Calculated properties

Calculations on the transition state of the gas-phase oxidative addition CuCp + SiH2Cl2 → CuH(SiHCl2)Cp (triplet path) with ωB97X-D3(BJ) yield a Si-H distance (breaking bond) of 1.56 Å, a Si-H Mayer bond order (breaking bond) of 0.69, a Cu-Si distance (forming bond) of 2.39 Å, a Cu-Si Mayer bond order (forming bond) of 0.69, a Cu-H distance (forming bond) of 2.06 Å and a Cu-H Mayer bond order (forming bond) of 0.15.